Computed values

When fcc Au (100) deposited on orthorhombic SrRuO$_3$ (010) is calculated with r²SCAN+rVV10, the separation work is 1.49 J m-2, the shortest nearest-neighbour distance across the interface is 2.28 angstrom and the ΔΦ (Au relative to SrRuO$_3$) is 0.536 eV.
We ran r²SCAN+rVV10 with HSE06 band edges on a tetragonal Sr$_4$As$_2$O (001)/tetragonal SnO$_2$ (100) junction and found that its VBO (Sr$_4$As$_2$O relative to SnO$_2$) is 2.78 eV and its CBO (Sr$_4$As$_2$O relative to SnO$_2$) is 1.68 eV.
When 1L-MoSTe/1L-HfNI is calculated with HSE06 with r²SCAN's spin-orbit shift, the computed E$_g$(HfNI) is 1.37 eV and the computed E$_g$(MoSTe) is 1.49 eV.
We ran r²SCAN+rVV10 with HSE06 band edges on a perovskite GdScO$_3$ (001)/cubic BAs (110) junction (remark: 4f levels left out) and found that its VBO (GdScO$_3$ relative to BAs) is -4.53 eV and its CBO (GdScO$_3$ relative to BAs) is -0.00421 eV.
When cubic Na$_2$Se (111) deposited on rhombohedral Al$_4$C$_3$ (0001) is calculated with r²SCAN+rVV10, the separation work is 0.371 J m-2, the shortest nearest-neighbour distance across the interface is 2.62 angstrom and the interface dipole potential is -0.853 eV.
We ran r²SCAN+rVV10 with HSE06 band edges on a rhombohedral KSmS$_2$ (0001)/orthorhombic CaBr$_2$ (010) junction (remark: 4f levels left out) and found that its VBO (KSmS$_2$ relative to CaBr$_2$) is 5.18 eV and its CBO (KSmS$_2$ relative to CaBr$_2$) is 2.39 eV.
We ran r²SCAN with hybrid band edges on the interface between amorphous GaYO$_3$ and 4H-SiC (remark: a learned potential made the glass; this method failed a lab check: barrier for electrons) and found that its CBO (GaYO$_3$ relative to 4H-SiC) is -0.238 eV.
When Fm-3m Pd(100) on P4/nmm LaSF(001) is calculated with r²SCAN+rVV10 with HSE06 band edges (remark: this method failed a lab check: a barrier's change between two metals on one substrate), the electron injection barrier is -0.00942 eV and the hole injection barrier is 2.36 eV.
When a cubic CaSe (100)/trigonal SrZn$_2$P$_2$ (0001) junction is calculated with r²SCAN+rVV10 with HSE06 band edges, the VBO (CaSe relative to SrZn$_2$P$_2$) is -0.895 eV and the CBO (CaSe relative to SrZn$_2$P$_2$) is 0.506 eV.
When an orthorhombic InS (100)/cubic AlP (110) junction is calculated with r²SCAN+rVV10 with HSE06 band edges, the VBO (InS relative to AlP) is -0.929 eV and the CBO (InS relative to AlP) is -1.31 eV.
We ran r²SCAN+rVV10 on Cmcm InI(001) on Pnma SnS(100) and found that its separation work is 0.349 J m-2, its shortest nearest-neighbour distance across the interface is 3.32 angstrom and its interface dipole potential is 0.262 eV.
When the fcc Cu (111)/orthorhombic BaGeO$_3$ (001) contact is calculated with r²SCAN+rVV10 with HSE06 band edges (remark: this method failed a lab check: a barrier's change between two metals on one substrate), the electron injection barrier is 1.85 eV and the hole injection barrier is 3.66 eV.